Calculated properties

According to PBEsol, As_Te (site 1 of 4) in MgCd7Te8 in Fmm2, No. 42 (site fraction 1/24) has a substitutional energy of 1.4 eV.
According to r2SCAN, Fe_Mg in spinel Mg2GeO4 (site fraction 1/16) has a substitutional energy of 3.5 eV.
At the r²SCAN+SOC level, Si_Pd in TiPdGe in P31m, No. 157 (site fraction 1/9) (remark: doubtful: it includes the strain energy of another functional's geometry) shows a substitutional energy of 1.7 eV.
At the WC level, Rh_Ta in TaTe4 in C2/c, No. 15 (site fraction 1/6) (remark: doubtful: it includes the strain energy of another functional's geometry) shows a substitutional energy of 1.9 eV.
According to HSE06, N substituting for C (site 4 of 4) in Ta7NbC4 in P3m1 (1 in 16) (remark: doubtful: it includes the strain energy of another functional's geometry) has a substitutional energy of -0.7 eV.
According to r2SCAN, Cd_Ni in Ni3Sn in P6_3/mmc, No. 194 (site fraction 1/18) has a substitutional energy of 1.1 eV.
At the HSE06 level, F_O in infinite-layer CaCuO2 (site fraction 1/16) (remark: doubtful: it includes the strain energy of another functional's geometry) shows a substitutional energy of -1.6 eV.
According to HSE06, W_Ca in cotunnite-type CaF2 (site fraction 1/8) (remark: doubtful: it includes the strain energy of another functional's geometry) has a substitutional energy of 9.8 eV.
At the PET-OMAD-S (machine-learned potential) level, Zn_In in La3RhAg2In3 in P31m, No. 157 (site fraction 1/9) shows a substitutional energy of 0.6 eV.
According to PBEsol, In_W in triclinic CuWO4 (site fraction 1/4) (remark: not the ground state; doubtful) has a substitutional energy of 6.2 eV.
According to PET-OMat-S+D3(BJ) (machine-learned potential), P_Se (next to 4 Mg) in Mg2HgZn2Se5 in I-4m2, No. 119 (site fraction 1/25) has a substitutional energy of 2.4 eV.
According to MACE-MPA-0 (machine-learned potential), H substituting for O (4-fold site) in orthorhombic LaYO3 in Pnma (1 in 24) has a substitutional energy of 4.5 eV.
At the r2SCAN level, Ni substituting for Pd in Pd3In7 in Im-3m (1 in 12) shows a substitutional energy of 1.0 eV.
According to r²SCAN+D3(BJ)-ATM, Sb_Si in A15 Mo3Si (site fraction 1/8) has a substitutional energy of 1.9 eV.
At the MACE-MPA-0 (machine-learned potential) level, Ca substituting for Sn in SnS2 in I41/amd (1 in 8) shows a substitutional energy of -1.5 eV.
According to MACE-MPA-0+D3(BJ) (machine-learned potential), P_Se (site 3 of 5) in InGa7Te3Se5 in P3m1, No. 156 (site fraction 1/15) has a substitutional energy of 1.2 eV.